Compound & Symmetry & System & Method & Result \\
\hline
trigonal K3ScNb2O8 & P-3m1, #164 & - & HSE06+BSE & binding energy of the lowest zero-momentum exciton 1.317 eV; lowest bright exciton energy 4.470 eV; refractive index n at 589 nm with electron-hole interaction 1.939 \\
Sr2TiGeO6 & Fm-3m & - & HSE06+BSE & binding energy of the lowest zero-momentum exciton 0.684 eV; refractive index n at 589 nm with electron-hole interaction 2.285 \\
YScGe2O7 & C2 & -1.6% biaxial strain in the (001) plane & HSE06+BSE & binding energy of the lowest zero-momentum exciton 0.588 eV; lowest bright exciton energy 5.529 eV; refractive index n at 589 nm with electron-hole interaction 1.938 \\
tetragonal InAsO4 & I-4, #82 & - & HSE06+BSE & binding energy of the lowest zero-momentum exciton 1.222 eV; lowest bright exciton energy 3.819 eV; refractive index n at 589 nm with electron-hole interaction 1.752 \\